Simulation summary

Within r²SCAN, Gd3Si2S8At (C2/c, monoclinic) is found to have a Gd 5d orbital occupancy per atom of 1.7, a Gd 4f orbital occupancy per atom of 7.1, a Gd 4f-band center vs. VBM (occupied states) of -4.93 eV, a Si 3p orbital occupancy per atom of 2.2, a S 3p orbital occupancy per atom of 4.7 and a S 3p-band center vs. VBM (occupied states) of -2.53 eV.
As2Se3 (R-3m, rhombohedral) was studied in r²SCAN+rVV10, where its As 4s orbital occupancy per atom equals 1.9, its As 4s-band center vs. VBM (occupied states) equals -10.45 eV, its As 4p orbital occupancy per atom equals 2.7, its Se 4p orbital occupancy per atom equals 4.3 and its Se 4p-band center vs. VBM (occupied states) equals -3.06 eV.
AlPdAg2F6 (P-1, triclinic) was studied in r²SCAN, where its Ag 4d orbital occupancy per atom equals 9.9, its Ag 4d-band center vs. VBM (occupied states) equals -1.95 eV, its Pd 4d orbital occupancy per atom equals 8.9, its Pd 4d-band center vs. VBM (occupied states) equals -1.12 eV, its Al 3p orbital occupancy per atom equals 0.5 and its Al 3p-band center vs. VBM (occupied states) equals -6.09 eV.
ThLa2PN5 (I4/mcm, tetragonal) was studied in r²SCAN, where its La 5d orbital occupancy per atom equals 1.4, its La 5d-band center vs. VBM (occupied states) equals -3.06 eV, its La 4f orbital occupancy per atom equals 0.3, its La 4f-band center vs. VBM (occupied states) equals -1.89 eV, its Th 6d orbital occupancy per atom equals 1.6 and its Th 6d-band center vs. VBM (occupied states) equals -3.05 eV.
VBaO3 (C222_1, orthorhombic) was studied in r²SCAN+U, where its Ba 5p orbital occupancy per atom equals 5.9, its Ba 5p-band center vs. VBM (occupied states) equals -11.79 eV, its V 3d orbital occupancy per atom equals 3.0, its V 3d-band center vs. VBM (occupied states) equals -3.79 eV, its O 2p orbital occupancy per atom equals 5.0 and its O 2p-band center vs. VBM (occupied states) equals -3.67 eV.
RuBiSrO6 (P-31c, trigonal) was studied in r²SCAN, where its Bi 6s orbital occupancy per atom equals 1.1, its Bi 6s-band center vs. VBM (occupied states) equals -9.02 eV, its Bi 6p orbital occupancy per atom equals 1.1, its Bi 6p-band center vs. VBM (occupied states) equals -4.45 eV, its Ru 4d orbital occupancy per atom equals 5.5 and its Ru 4d-band center vs. VBM (occupied states) equals -4.09 eV.
Al8Cu4Er (I4/mmm, tetragonal) was studied in r²SCAN, where its Er 5d orbital occupancy per atom equals 2.6, its band center ε_5d − EF of occupied Er states equals -2.88 eV, its Cu 3d orbital occupancy per atom equals 9.7, its band center ε_3d − EF of occupied Cu states equals -4.44 eV, its Al 3p orbital occupancy per atom equals 2.4 and its band center ε_3p − EF of occupied Al states equals -4.49 eV.
Within r²SCAN, SnAlMg14 (Amm2, orthorhombic) is found to have an Al 3p orbital occupancy per atom of 3.1, a band center ε_3p − EF of occupied Al states of -2.82 eV, a Sn 5s orbital occupancy per atom of 1.8, a band center ε_5s − EF of occupied Sn states of -7.41 eV, a Sn 5p orbital occupancy per atom of 3.8 and a band center ε_5p − EF of occupied Sn states of -3.09 eV.
Within r²SCAN, Ba2TmReO6 (Fm-3m) is found to have a Ba 5p orbital occupancy per atom of 5.9, a band center ε_5p − EF of occupied Ba states of -13.04 eV, a Tm 5d orbital occupancy per atom of 1.3, a band center ε_5d − EF of occupied Tm states of -4.83 eV, a Re 5d orbital occupancy per atom of 4.3 and a band center ε_5d − EF of occupied Re states of -4.97 eV.
Within r²SCAN+rVV10, BiRaO2Br (Cmcm, orthorhombic) is found to have a Bi 6s orbital occupancy per atom of 1.6, a Bi 6s-band center vs. VBM (occupied states) of -8.26 eV, a Bi 6p orbital occupancy per atom of 1.5, a Bi 6p-band center vs. VBM (occupied states) of -2.93 eV, an O 2p orbital occupancy per atom of 5.1 and an O 2p-band center vs. VBM (occupied states) of -1.90 eV.
Within r²SCAN+U, Sr3Co2IrO9 (C2) is found to have a Co 3d orbital occupancy per atom of 6.8, a Co 3d-band center vs. VBM (occupied states) of -4.70 eV, an Ir 5d orbital occupancy per atom of 6.0, an Ir 5d-band center vs. VBM (occupied states) of -5.12 eV, an O 2p orbital occupancy per atom of 5.1 and an O 2p-band center vs. VBM (occupied states) of -2.75 eV.
ZnHg2Rb3F9 (P-3m1, trigonal) was studied in r²SCAN, where its Rb 4p orbital occupancy per atom equals 6.0, its Rb 4p-band center vs. VBM (occupied states) equals -8.73 eV, its Hg 5d orbital occupancy per atom equals 9.9, its Hg 5d-band center vs. VBM (occupied states) equals -4.40 eV, its Zn 3d orbital occupancy per atom equals 9.9 and its Zn 3d-band center vs. VBM (occupied states) equals -3.53 eV.
La2ZrRh4As3 (P-4m2) was studied in r²SCAN, where its Rh 4d orbital occupancy per atom equals 8.3, its band center ε_4d − EF of occupied Rh states equals -2.90 eV, its As 4s orbital occupancy per atom equals 1.5, its band center ε_4s − EF of occupied As states equals -11.92 eV, its As 4p orbital occupancy per atom equals 3.5 and its band center ε_4p − EF of occupied As states equals -4.22 eV.
BaLaAu2 (P21/m) was studied in r²SCAN, where its Ba 5p orbital occupancy per atom equals 5.9, its band center ε_5p − EF of occupied Ba states equals -14.05 eV, its La 5d orbital occupancy per atom equals 2.4, its band center ε_5d − EF of occupied La states equals -2.16 eV, its La 4f orbital occupancy per atom equals 0.1 and its band center ε_4f − EF of occupied La states equals -2.40 eV.
Sr2ScAlO5 (Cmc21) was studied in r²SCAN, where its Sc 3d orbital occupancy per atom equals 1.3, its Sc 3d-band center vs. VBM (occupied states) equals -1.76 eV, its Al 3p orbital occupancy per atom equals 0.7, its Al 3p-band center vs. VBM (occupied states) equals -3.07 eV, its O 2p orbital occupancy per atom equals 5.2 and its O 2p-band center vs. VBM (occupied states) equals -1.52 eV.
Within r²SCAN, BaSiB2Se6 (P1, triclinic) is found to have a Ba 5p orbital occupancy per atom of 6.0, a Ba 5p-band center vs. VBM (occupied states) of -12.71 eV, a Si 3p orbital occupancy per atom of 2.3, a B 2p orbital occupancy per atom of 2.3, a Se 4p orbital occupancy per atom of 4.4 and a Se 4p-band center vs. VBM (occupied states) of -2.51 eV.